Q: What does r2SCAN+rVV10 on rev-vdW-DF2 geometries give for an ordered monolayer of the carboxylic acid C7H5F9O2 (R-COOH → RCOO* + ½ H2, R = 1H,1H,2H,2H-perfluorohexyl) on clean Ru(0001) (coverage 2.27 molecules nm⁻², 1 per surface cell) (remark: not checked against measurements)?
A: The monolayer formation energy per molecule from the uncoated substrate and the vapor (negative values favorable) is -1.91 eV and the bare-surface work function Φ_0 is 5.16 eV.

Task: estimate the rev-vdW-DF2 result for an ordered monolayer of the carboxylic acid C12H25NO2 (R-COOH → RCOO* + H*, R = 11-aminoundecyl, H* on a surface anion) on bare rutile TiO2(110) (2.61 molecules per nm², 1 per cell) (remark: not checked against measurements; sensitive to the slab's thickness).
Answer: monolayer formation energy per molecule from the uncoated substrate and the vapor (negative values favorable) -2.59 eV and ΔE_rxn per unit area (vs uncoated surface + gas, negative if exothermic) -6.8 eV/nm²

Q: What does optB88-vdW on rev-vdW-DF2 geometries give for an ordered monolayer of the carboxylic acid C13H26O2 (R-COOH → RCOO* + ½ H2, R = dodecyl) on bare Ir(111) (3.93 molecules per nm², 1 per cell) (remark: not checked against measurements; a thicker slab probably binds a little more strongly)?
A: The monolayer formation energy per molecule from the uncoated substrate and the vapor (negative values favorable) is -2.17 eV.

Task: estimate the r2SCAN+rVV10 on rev-vdW-DF2 geometries result for an ordered monolayer of the sulfonic acid C6H6O3S (R-SO3H → RSO3* + ½ H2, R = phenyl) on clean (110) facet of NiAl (coverage 4.33 molecules nm⁻², 2 per surface cell) (remark: not checked against measurements).
Answer: monolayer formation energy per molecule from the uncoated substrate and the vapor (negative values favorable) -1.89 eV and bare-surface work function Φ_0 4.86 eV

Q: What does rev-vdW-DF2 give for an ordered monolayer of the carboxylic acid C5H10O2 (R-COOH → RCOO* + ½ H2, R = butyl) on bare β-Mo2N(001) (coverage 5.54 molecules nm⁻², 1 per surface cell) (remark: not checked against measurements; r2SCAN+rVV10's magnetism here may be an artefact; the uncoated surface has a lower, rebuilt form)?
A: The monolayer formation energy per molecule from the uncoated substrate and the vapor (negative values favorable) is -2.69 eV and the ΔE_rxn per unit area (vs uncoated surface + gas, negative if exothermic) is -14.9 eV/nm².

Q: What does optB88-vdW on rev-vdW-DF2 geometries give for an ordered monolayer of the alcohol C18H38O (R-OH → RO* + H*, R = octadecyl, H* on a surface anion) on bare β-Ga2O3(010) (coverage 1.46 molecules nm⁻², 1 per surface cell) (remark: not checked against measurements; the uncoated surface has a lower, rebuilt form; includes a rearrangement of the surface)?
A: The monolayer formation energy per molecule from the uncoated substrate and the vapor (negative values favorable) is -4.54 eV.

Task: estimate the BEEF-vdW on rev-vdW-DF2 geometries result for an ordered monolayer of the phosphonic acid C12H11O3P (R-PO(OH)2 → RPO3H* + H*, R = biphenyl-4-yl, H* on a surface anion) on bare rutile SnO2(110) (2.33 molecules per nm², 1 per cell) (remark: not checked against measurements; sensitive to the slab's thickness; protons moved, so the layer isn't quite the equation's product).
Answer: monolayer formation energy per molecule from the uncoated substrate and the vapor (negative values favorable) -3.60 eV

Task: estimate the r2SCAN+rVV10 on rev-vdW-DF2 geometries result for an ordered monolayer of the silanetriol C12H28O3Si (O-H* + R-Si(OH)3 → O-Si(OH)2R* + H2O, R = dodecyl) on hydroxylated wurtzite ZnO(0001), with 5.6 bridging OH per nm² (coverage 3.7 molecules nm⁻², 2 per surface cell) (remark: not checked against measurements; the polar slab has an unscreened field; the silanes aren't cross-linked; protons moved, so the layer isn't quite the equation's product; includes a rearrangement of the surface).
Answer: monolayer formation energy per molecule from the uncoated substrate and the vapor (negative values favorable) -2.53 eV

Q: What does BEEF-vdW on rev-vdW-DF2 geometries give for an ordered monolayer of the carboxylic acid C12H22O2 (R-COOH → RCOO* + ½ H2, R = undec-10-enyl) on clean Rh(111) (coverage 4.02 molecules nm⁻², 1 per surface cell) (remark: not checked against measurements)?
A: The monolayer formation energy per molecule from the uncoated substrate and the vapor (negative values favorable) is -1.26 eV and the bare-surface work function Φ_0 is 5.36 eV.

Q: What does rev-vdW-DF2 give for an ordered monolayer of the aminosilane C12H29NSi (O-H* + R-SiMe2(NMe2) → O-SiMe2R* + HNMe2, R = octyl) on hydroxylated monoclinic ZrO2(-111), with 4.5 bridging OH per nm² (2.25 molecules per nm², 1 per cell) (remark: not checked against measurements; includes a rearrangement of the surface)?
A: The monolayer formation energy per molecule from the uncoated substrate and the vapor (negative values favorable) is -1.44 eV and the ΔE_rxn per unit area (vs uncoated surface + gas, negative if exothermic) is -3.2 eV/nm².

Task: estimate the BEEF-vdW on rev-vdW-DF2 geometries result for an ordered monolayer of C6H6O (R-OH → RO* + ½ H2, R = phenyl) on clean Au(111) (coverage 3.92 molecules nm⁻², 2 per surface cell) (remark: not checked against measurements; without the herringbone reconstruction).
Answer: monolayer formation energy per molecule from the uncoated substrate and the vapor (negative values favorable) 0.81 eV and bare-surface work function Φ_0 5.39 eV

Task: estimate the rev-vdW-DF2 result for an ordered monolayer of the alkyne C8H6 (R-C≡CH → RCC* + ½ H2, R = phenyl) on clean Pt(111) (coverage 5 molecules nm⁻², 2 per surface cell) (remark: not checked against measurements; includes a rearrangement of the surface).
Answer: monolayer formation energy per molecule from the uncoated substrate and the vapor (negative values favorable) -1.66 eV and ΔE_rxn per unit area (vs uncoated surface + gas, negative if exothermic) -8.3 eV/nm²

Task: estimate the BEEF-vdW on rev-vdW-DF2 geometries result for an ordered monolayer of the alkyne C6H10 (R-C≡CH → RCC* + ½ H2, R = butyl) on clean Ag(111) (coverage 3.97 molecules nm⁻², 2 per surface cell) (remark: not checked against measurements).
Answer: monolayer formation energy per molecule from the uncoated substrate and the vapor (negative values favorable) 0.07 eV and bare-surface work function Φ_0 4.64 eV

Q: What does r2SCAN+rVV10 on rev-vdW-DF2 geometries give for an ordered monolayer of the carboxylic acid C7HF5O2 (R-COOH → RCOO* + H*, R = pentafluorophenyl, H* on a surface anion) on pristine m-WO3(001) (coverage 3.69 molecules nm⁻², 2 per surface cell) (remark: not checked against measurements; protons moved, so the layer isn't quite the equation's product)?
A: The monolayer formation energy per molecule from the uncoated substrate and the vapor (negative values favorable) is -1.63 eV.

Q: What does r2SCAN+rVV10 on rev-vdW-DF2 geometries give for an ordered monolayer of the thiol C12H23F3S (R-SH → RS* + H*, R = 12,12,12-trifluorododecyl, H* on a surface anion) on clean (10-10) facet of GaN (coverage 2.43 molecules nm⁻², 2 per surface cell) (remark: not checked against measurements)?
A: The monolayer formation energy per molecule from the uncoated substrate and the vapor (negative values favorable) is -3.85 eV.

Q: What does BEEF-vdW on rev-vdW-DF2 geometries give for an ordered monolayer of the alcohol C8H18O (R-OH → RO* + ½ H2, R = octyl) on bare Ta(110) (3.72 molecules per nm², 2 per cell) (remark: not checked against measurements)?
A: The monolayer formation energy per molecule from the uncoated substrate and the vapor (negative values favorable) is -2.41 eV and the bare-surface work function Φ_0 is 5.01 eV.